We ran PBEsol on HSE06 geometries on In-site Rh in bixbyite In2O3 (space group Ia-3, no. 206) (charge +1, spin 1/2, on the In site with 6 O at a mean 2.18 Å, about Ci symmetry, nucleus: In with 6 O at 2.13 to 2.27 Å, 3.34 Å from the atom with the most spin, mean of 2 alike) and found that its ¹¹⁵In nuclear quadrupole coupling constant is 151 MHz and its spin density integrated over the atom's Voronoi cell is -0.001 electrons.